Simulation summary

Compound  Case  Functional  Remark  Result
OH-terminated α-cristobalite SiO₂(101) with 4.9 OH nm⁻² as single silanols  reaction Mg-O-H* + AlMe3 → Mg-O-AlMe2* + CH4 (next cycle's ligand exchange; following O-H* + MgCp2 → O-Mg(C5H5)* + CpH and then O-Mg(C5H5)* + H2O → O-Mg(OH)* + CpH; the grafted Mg is bonded to two O and one OH of the surface), 1.63 nm² surface cell  r2SCAN+rVV10  the reference surface relaxed to a lower form; the starting fragment isn't quite the equation's; the surface rearranged as it relaxed  pre-reaction HOMO level of the slab relative to E_vac -7.03 eV; pre-reaction slab LUMO (vs. vacuum) -1.30 eV; transition-state shift in the cell's outward dipole with respect to the surface before the reaction step -0.22 e Å
adsorbate-free GaSb(110)  etch step SF4(g) → F (on 1 Ga) + SF3 (on 1 Sb) (SF4 breaking its S-F bond), 1.58 nm² supercell  r2SCAN+rVV10  its k-points omit Γ, so the gap may be too wide  E_HOMO (slab, before reaction, vs. vacuum) -5.12 eV; E_LUMO (slab, before reaction, vs. vacuum) -3.79 eV
(2×1) Si₀.₅Ge₀.₅(100) with one hydrogen atom chemisorbed on each atom of the surface dimers  etch step H2O2(g) → H2O (near the surface, with no covalent bond to it) + O (on a further Si and a further Si), with the surface's Si-Si parted (the first reaction of H2O2 near the Si-Ge back bond of (*Ge)2(*GeH)SiH), near the site: one Ge that starts bonded to Si at 2.39, Si at 2.40, Si at 2.44 and Ge at 2.45 Å, 1.22 nm² cell  r2SCAN+rVV10  its k-points omit Γ, so the gap may be too wide; one random arrangement of the alloy  E_HOMO (slab, before reaction, vs. vacuum) -5.06 eV; E_LUMO (slab, before reaction, vs. vacuum) -3.38 eV
Cl/Si(100)-(2×1) with Cl-Si-Si-Cl dimers  etch step (*Si)2SnCl2 + Cl2(g) → (*Si)SnCl3 + *SiCl (Cl2 breaking the Sn-Si back bond; once the site has reacted with 1 Cl2; Sn in place of the reacting Si atom), 1.18 nm² supercell  r2SCAN+rVV10  includes the strain of a crowded layer; its k-points omit Γ, so the gap may be too wide  E_HOMO (slab, before reaction, vs. vacuum) -6.19 eV; E_LUMO (slab, before reaction, vs. vacuum) -4.85 eV
H/Ge(111) at a coverage of one H on every top-layer Ge atom  etch step (*Ge)3GeH + Br(g) → (*Ge)3Ge• + HBr(g) (Br• taking H), 1.25 nm² supercell  r2SCAN+rVV10  its k-points omit Γ, so the gap may be too wide  E_HOMO (slab, before reaction, vs. vacuum) -4.69 eV; E_LUMO (slab, before reaction, vs. vacuum) -3.20 eV; slab HOMO energy vs. vacuum after reaction, with any gas-phase product removed -4.71 eV; bottom of the slab's unoccupied states relative to vacuum at the end of the step, with any evolved gas removed -4.13 eV
fluorinated β-Ga₂O₃(010) (2.9 nm⁻² terminal F, 8.7 nm⁻² bridging F)  etch step *GaF2 + *O + HF(g) + H2O(g) → *GaF2-F + *O-H + H2O(g) (HF splitting its H-F bond over GaF2 and O, with H2O as the proton's relay), at a site with one Ga that starts bonded to F at 1.75, F at 1.99, O at 1.87, O at 1.87 and O at 2.05 Å, 1.37 nm² cell  r2SCAN+rVV10  the surface is metastable, as it has a lower form  E_HOMO (slab, before reaction, vs. vacuum) -8.95 eV; E_LUMO (slab, before reaction, vs. vacuum) -5.68 eV; difference in outward supercell dipole between the transition state and the starting surface (TS minus surface) 0.15 e Å
AlN(101̄0) surface with one NH₂ bonded to each topmost Al atom and one H to each topmost N atom  reaction N-H* + ZrCl4 → N-ZrCl3* + HCl (first ligand exchange), 0.93 nm² surface cell  r2SCAN+rVV10  other bonds change too  energy of the slab's highest occupied state with respect to vacuum after reaction and desorption of any gaseous byproduct -6.60 eV; lowest unoccupied orbital energy of the slab on the vacuum scale after the step, once any gaseous product has left -3.01 eV; outward dipole of the supercell after the reaction and removal of any gaseous by-product, minus that of the pre-reaction surface -0.88 e Å
NH₂/NH-terminated β-Si₃N₄(0001) (6.0 and 6.0 nm⁻², respectively)  reaction N-H* + N-ZnEt* → (N)2Zn* + C2H6 (later ligand exchange; following N-H* + ZnEt2 → N-ZnEt* + C2H6; the grafted Zn is bonded to one N and one NH2 of the surface), 1.50 nm² surface cell  r2SCAN+rVV10  may be largely strain  energy of the slab's highest occupied state with respect to vacuum after reaction and desorption of any gaseous byproduct -4.13 eV; lowest unoccupied orbital energy of the slab on the vacuum scale after the step, once any gaseous product has left -1.11 eV; outward dipole of the supercell after the reaction and removal of any gaseous by-product, minus that of the pre-reaction surface 0.27 e Å
chlorinated (0001) surface of α-Al₂O₃ bearing 5.1 terminal chlorine atoms and 5.1 bridging OH groups per square nanometer  etch step *AlCl + HF(g) → *AlCl-F + H (on 1 O) (HF splitting its H-F bond), 1.37 nm² supercell  r2SCAN+rVV10  -  E_HOMO (slab, before reaction, vs. vacuum) -8.77 eV; E_LUMO (slab, before reaction, vs. vacuum) -2.81 eV; outward dipole moment of the cell with the products adsorbed, relative to the unreacted surface -0.06 e Å
hydroxylated monoclinic ZrO2(001), with 7.5 bridging OH per nm²  etch step *Zr + *OH + HF(g) + NH3(g) → *Zr-F + H2O(g) + NH3(g) (HF turning OH into H2O, with NH3 as the proton's relay), 1.07 nm² cell  r2SCAN+rVV10  -  E_HOMO (slab, before reaction, vs. vacuum) -7.10 eV; E_LUMO (slab, before reaction, vs. vacuum) -2.71 eV; slab HOMO energy vs. vacuum after reaction, with any gas-phase product removed -7.23 eV; bottom of the slab's unoccupied states relative to vacuum at the end of the step, with any evolved gas removed -2.77 eV
amorphous Si₂N₂O surface bearing 1.7 NH₂ groups, 3.4 OH groups and 3.4 NH groups per square nanometer  etch step (*NH)2(*O)Si(OH) + HCl(g) → (*NH)2SiCl(OH) + *OH (HCl breaking the Si-O back bond), Si site, starting coordination 2 O (1.62, 1.66 Å) + 2 N (1.70, 1.73 Å), rupture of the 1.66 Å bond, lateral cell area 1.18 nm²  r2SCAN+rVV10  one patch of a glass that a learned potential made; one site of one small amorphous model; the surface is metastable, as it has a lower form  E_HOMO (slab, before reaction, vs. vacuum) -5.58 eV; E_LUMO (slab, before reaction, vs. vacuum) -1.15 eV
adsorbate-free GaAs(110)  etch step *Ga + *AsH2 + HF(g) → *Ga-F + AsH3(g) (HF turning AsH2 into AsH3; once the site has reacted with 2 HF), 1.35 nm² supercell  r2SCAN+rVV10  its k-points omit Γ, so the gap may be too wide  E_HOMO (slab, before reaction, vs. vacuum) -5.90 eV; E_LUMO (slab, before reaction, vs. vacuum) -4.17 eV; slab HOMO energy vs. vacuum after reaction, with any gas-phase product removed -6.00 eV